Simulation summary

crystal; symmetry; case; theory; result
Ti6Nb2VZn3; No. 65; under biaxial strain of +1.2% in the (001) plane; SOGGA11; average volume per atom 17 Å3/atom
ordered YSb0.2P0.8; No. 71; -; SevenNet-l3i5 (machine-learned potential); lowest Γ-point phonon frequency excluding acoustic modes (imaginary reported as negative) 63.60 cm-1